When the reactant complex of the gas-phase protolysis MoCl4 + (CH3)2NNH2 → Mo(CH3N(CH3)NH)Cl3 + HCl (triplet) is calculated with ωB97M-V//ωB97X-D3(BJ) (remark: not checked against measurements), the enthalpy at 298 K relative to the separated reactants is -117.6 kJ/mol.
We ran PBE0-D3(BJ)//ωB97X-D3(BJ) on the product-side complex on the gas-phase ligand-exchange pathway from InF3 + AlH(CH3)2 to InHF2 + Al(CH3)2F (S = 0) (remark: not checked against measurements) and found that its enthalpy at 298 K relative to the separated reactants is -365.6 kJ/mol.
We ran PBE0-D3(BJ)//ωB97X-D3(BJ) on the post-reaction complex of the abstraction MoOF4 + SiH3 → MoOF3 + SiH3F in the gas phase (2S+1 = 2) (remark: not checked against measurements) and found that its enthalpy at 298 K relative to the separated reactants is -237.0 kJ/mol.
We ran ωB97M-V//ωB97X-D3(BJ) on the product-side complex on the gas-phase ligand-exchange pathway from B(CH3)3 + AlCl3 to BCl(CH3)2 + Al(CH3)Cl2 (S = 0) (remark: not checked against measurements) and found that its enthalpy at 298 K relative to the separated reactants is -3.0 kJ/mol.
We ran r2SCAN-D4//ωB97X-D3(BJ) on the product complex of the gas-phase silylation Mo((CH3)3CN)2(N(CH3)2)2 + SiH4 → Mo((CH3)3CN)2(N(CH3)2)(SiH3) + HN(CH3)2 (S = 0) (remark: not checked against measurements) and found that its enthalpy at 298 K relative to the separated reactants is 2.5 kJ/mol.
When the reactant complex of the gas-phase reaction Mo(cyclo[CH2CHCHCHCHCHCH])(CO)2 + SiH(OSiH3)3 → MoH(cyclo[CH2CHCHCHCHCHCH])(Si(OSiH3)3)(CO)2 (singlet; second reactant: a molecular model of a hydride; surface modeled: silica) is calculated with ωB97M-V//ωB97X-D3(BJ) (remark: not checked against measurements), the enthalpy at 298 K relative to the separated reactants is -84.4 kJ/mol.
When an intermediate of the gas-phase ligand exchange Cu(Me-amd) + Zn(C2H5)2 → Cu(C2H5) + Zn(Me-amd)(C2H5) (singlet, with both the old and the new bonds; Me-amd: N,N'-dimethylacetamidinate) is calculated with PBE0-D3(BJ)//ωB97X-D3(BJ) (remark: not checked against measurements), the enthalpy at 298 K relative to the separated reactants is -192.6 kJ/mol.
We ran r2SCAN-D4//ωB97X-D3(BJ) on the reactant complex (RC) for the abstraction HfF4(g) + CH3(g) → HfF3(g) + CH3F(g) (2S+1 = 2) (remark: not checked against measurements; strong spin-orbit coupling is left out) and found that its enthalpy at 298 K relative to the separated reactants is -22.2 kJ/mol.
We ran PW6B95-D3(BJ)//ωB97X-D3(BJ) (ωB97X-V for some structures) on the reactant complex of the gas-phase oxidative addition Ru(C6H6) + HCl → RuH(C6H6)Cl (triplet) (remark: not checked against measurements) and found that its enthalpy at 298 K relative to the separated reactants is -41.7 kJ/mol.
When the reactant complex of the gas-phase protolysis WH2Cp2 + CH3OH → WH2(CH3O)Cp + CpH (S = 0) is calculated with ωB97M-V//ωB97X-D3(BJ) (remark: not checked against measurements), the enthalpy at 298 K relative to the separated reactants is -30.0 kJ/mol.
When the pre-reactive complex in the gas-phase reaction of HfCl4 with C6H5OH to give Hf(OC6H5)Cl3 and HCl (singlet; second reactant: a molecular model of a phenolic hydroxyl; surface modeled: an oxidised carbon mask, or a resist) is calculated with r2SCAN-D4//ωB97X-D3(BJ) (remark: not checked against measurements), the enthalpy at 298 K relative to the separated reactants is -56.4 kJ/mol.
When an intermediate in the gas-phase formation of TaClF4 and Al(CH3)2F from TaF5 and Al(CH3)2Cl via ligand exchange (total spin 0, having both the existing and the new bonds) is calculated with PBE0-D3(BJ)//ωB97X-D3(BJ) (remark: not checked against measurements), the enthalpy at 298 K relative to the separated reactants is -121.5 kJ/mol.
When the reactant complex (RC) for the ligand-exchange reaction RhCl(CO)2 + AlH(CH3)2 → RhH(CO)2 + Al(CH3)2Cl in the gas phase (S = 0) is calculated with PBE0-D3(BJ)//ωB97X-D3(BJ) (remark: not checked against measurements), the enthalpy at 298 K relative to the separated reactants is -167.1 kJ/mol.
When the product-side complex on the gas-phase ligand-exchange pathway from InF3 + Al(C2H5)3 to In(C2H5)F2 + Al(C2H5)2F (S = 0) is calculated with r2SCAN-D4//ωB97X-D3(BJ) (remark: not checked against measurements), the enthalpy at 298 K relative to the separated reactants is -373.1 kJ/mol.
When the product complex of the gas-phase reaction Si(CH3)3(N(CH3)2) + Si(OCH3)(OSiH3)3 → Si(CH3)3(OCH3) + Si(OSiH3)3(N(CH3)2) (singlet; second reactant: a molecular model of a methoxy group; surface modeled: silica) is calculated with ωB97M-V//ωB97X-D3(BJ) (remark: not checked against measurements), the enthalpy at 298 K relative to the separated reactants is -36.0 kJ/mol.
We ran PW6B95-D3(BJ)//ωB97X-D3(BJ) on the reactant complex of the gas-phase ligand exchange MoCl4 + SiH(CH3)3 → MoHCl3 + SiCl(CH3)3 (triplet) (remark: not checked against measurements) and found that its enthalpy at 298 K relative to the separated reactants is -41.5 kJ/mol.
When the reactant complex of the gas-phase oxidative addition Ir(acac) + HI → IrH(acac)I (singlet; acac: acetylacetonate) is calculated with PW6B95-D3(BJ)//ωB97X-D3(BJ) (remark: not checked against measurements), the enthalpy at 298 K relative to the separated reactants is -118.7 kJ/mol.
When the product complex of the gas-phase ligand exchange Ir(acac)(CO)2 + BH3 → IrH(CO)2 + BH2OC(CH3)(CHC(CH3)(O)) (singlet; acac: acetylacetonate) is calculated with PW6B95-D3(BJ)//ωB97X-D3(BJ) (remark: not checked against measurements), the enthalpy at 298 K relative to the separated reactants is -115.0 kJ/mol.
We ran ωB97M-V//ωB97X-D3(BJ) on the reactant complex of the gas-phase reaction CoCp(CO)2 + Si(OH)(NH2)3 → Co(OSi(NH2)3)(CO)2 + CpH (singlet; second reactant: a molecular model of a silanol on nitride; surface modeled: silicon nitride) (remark: not checked against measurements) and found that its enthalpy at 298 K relative to the separated reactants is -26.0 kJ/mol.
We ran PW6B95-D3(BJ)//ωB97X-D3(BJ) on an intermediate in the gas-phase formation of ScHBr2 and BH2Br from ScBr3 and BH3 via ligand exchange (total spin 0, having both the existing and the new bonds) (remark: not checked against measurements) and found that its enthalpy at 298 K relative to the separated reactants is -124.8 kJ/mol.
We ran ωB97M-V//ωB97X-D3(BJ) on the prereaction complex for gas-phase formation of RhH(CH2CHCH2)I(CO) from Rh(CH2CHCH2)(CO) and HI by oxidative addition (OA) (S = 0) (remark: not checked against measurements) and found that its enthalpy at 298 K relative to the separated reactants is -81.4 kJ/mol.
We ran ωB97M-V//ωB97X-D3(BJ) on the product-side complex on the gas-phase ligand-exchange pathway from GaF3 + BCl3 to GaClF2 + BCl2F (S = 0) (remark: not checked against measurements) and found that its enthalpy at 298 K relative to the separated reactants is -126.6 kJ/mol.
We ran ωB97M-V//ωB97X-D3(BJ) on the reactant complex of the gas-phase reaction Ru(chd)(CO)2 + Si(NH2)(OSiH3)3 → RuH(NHSi(OSiH3)3)(chd)(CO)2 (singlet; second reactant: a molecular model of an amino group on oxide; surface modeled: silicon oxynitride; chd: 1,3-cyclohexadiene) (remark: not checked against measurements) and found that its enthalpy at 298 K relative to the separated reactants is -131.3 kJ/mol.
We ran ωB97M-V//ωB97X-D3(BJ) on the reactant complex of the gas-phase abstraction RuOF4 + CH3 → RuOF3 + CH3F (doublet) (remark: not checked against measurements) and found that its enthalpy at 298 K relative to the separated reactants is -11.9 kJ/mol.